1. FrHBrCl (space group No. 6): r2SCAN+rVV10 shifted to the HSE06 gap refractive index extrapolated to infinite wavelength 1.61, optical permittivity ε_opt 2.60, refractive index at 589 nm 1.63, birefringence in the long-wavelength limit 0.172, birefringence value (Δn) at λ = 589 nm 0.187, Abbe number Vd 39
2. La2Cd2SbPO2 (space group No. 99): r2SCAN shifted to the HSE06 gap refractive index extrapolated to infinite wavelength 3.12, optical permittivity ε_opt 9.72, refractive index at 589 nm 3.68, birefringence in the long-wavelength limit 0.027, birefringence value (Δn) at λ = 589 nm 0.081, lowest photon energy with direct absorption coefficient α_dir ≥ 1 μm⁻¹ 1.88 eV
3. Cs2UI5Br (space group Cm): r2SCAN+U shifted to the HSE06 gap refractive index extrapolated to infinite wavelength 1.89, optical permittivity ε_opt 3.57, refractive index at 589 nm 1.96, birefringence in the long-wavelength limit 0.014, birefringence value (Δn) at λ = 589 nm 0.017, lowest photon energy with direct absorption coefficient α_dir ≥ 1 μm⁻¹ 2.84 eV
4. CsDyS2 (space group No. 194): r2SCAN+rVV10 shifted to the HSE06 gap refractive index extrapolated to infinite wavelength 2.18, optical permittivity ε_opt 4.75, refractive index at 589 nm 2.28, birefringence in the long-wavelength limit 0.051, birefringence value (Δn) at λ = 589 nm 0.063, Abbe number Vd 16
5. ordered K1.5Li0.5CeS3 (space group No. 12): r2SCAN+rVV10 shifted to the HSE06 gap refractive index extrapolated to infinite wavelength 2.27, optical permittivity ε_opt 5.15, refractive index at 589 nm 2.52, birefringence in the long-wavelength limit 0.195, birefringence value (Δn) at λ = 589 nm 0.338, lowest photon energy with direct absorption coefficient α_dir ≥ 1 μm⁻¹ 2.62 eV
6. Na3Mg2US6 (space group C2/m): r2SCAN shifted to the HSE06 gap refractive index extrapolated to infinite wavelength 2.19, optical permittivity ε_opt 4.78, refractive index at 589 nm 2.29, birefringence in the long-wavelength limit 0.099, birefringence value (Δn) at λ = 589 nm 0.126, Abbe number Vd 15
7. C15H16O2S2 (space group No. 2): r2SCAN+rVV10 shifted to the HSE06 gap refractive index extrapolated to infinite wavelength 1.82, optical permittivity ε_opt 3.31, refractive index at 589 nm 1.87, birefringence in the long-wavelength limit 0.315, birefringence value (Δn) at λ = 589 nm 0.374, Abbe number Vd 20
8. ordered Cs0.5K0.5BBr4 (space group No. 147): r2SCAN+rVV10 shifted to the HSE06 gap refractive index extrapolated to infinite wavelength 1.76, optical permittivity ε_opt 3.11, refractive index at 589 nm 1.79, birefringence in the long-wavelength limit 0.015, birefringence value (Δn) at λ = 589 nm 0.016, Abbe number Vd 39
9. Ca4Al3CrSiBO14 (space group No. 1): r2SCAN+U shifted to the HSE06 gap refractive index extrapolated to infinite wavelength 1.71, optical permittivity ε_opt 2.93, refractive index at 589 nm 1.73, birefringence in the long-wavelength limit 0.045, birefringence value (Δn) at λ = 589 nm 0.050, Abbe number Vd 47
10. BaPdS2 (space group No. 63): r2SCAN+rVV10 shifted to the HSE06 gap refractive index extrapolated to infinite wavelength 2.62, optical permittivity ε_opt 6.86, refractive index at 589 nm 3.00, birefringence in the long-wavelength limit 0.412, birefringence value (Δn) at λ = 589 nm 0.991, lowest photon energy with direct absorption coefficient α_dir ≥ 1 μm⁻¹ 1.87 eV
11. Ca3HfZr2N6 (space group No. 12): r2SCAN shifted to the HSE06 gap refractive index extrapolated to infinite wavelength 2.77, optical permittivity ε_opt 7.69, refractive index at 589 nm 3.42, birefringence in the long-wavelength limit 0.160, birefringence value (Δn) at λ = 589 nm 0.223, lowest photon energy with direct absorption coefficient α_dir ≥ 1 μm⁻¹ 2.12 eV